Computed values

Fe2CoPd2Ni3 [Pmm2] by PET-OMat-S (machine-learned potential) → ΔHf -0.04 eV atom⁻¹
WCo3PtPd3 [P-4m2] by MACE-MPA-0 (machine-learned potential) → ΔHf 0.01 eV atom⁻¹
BST50 [Amm2, orthorhombic] by GGA-PBEsol → ΔHf -3.21 eV atom⁻¹
Co2Ni2Cu [R3m] by LDA → ΔHf 0.04 eV atom⁻¹
NbMo [I4₁/amd, tetragonal] by MACE-MPA-0 (machine-learned potential) → ΔHf -0.07 eV atom⁻¹
Sn₆GePb₉ [R3m, rhombohedral] by RPBE → ΔHf 0.16 eV atom⁻¹
BaSrHf₂O₆ [Imm2, orthorhombic] by r²SCAN → ΔHf -3.74 eV atom⁻¹
PbSnSe2 [R-3m] by r²SCAN → ΔHf -0.54 eV atom⁻¹
LaSc₂LuO₆ [R3, rhombohedral] by r2SCAN+D3(BJ)-ATM → ΔHf -3.84 eV atom⁻¹
Cd3SeTe2 [P3m1] by rSCAN → ΔHf -0.60 eV atom⁻¹
Cu₂GaAlO₄ [P2/m, monoclinic] by MACE-MPA-0 (machine-learned potential) → ΔHf -1.82 eV atom⁻¹
BaPbTi₂O₆ [Pmm2, orthorhombic] by revTPSS (remark: doubtful: it includes the strain energy of another functional's geometry) → ΔHf -2.73 eV atom⁻¹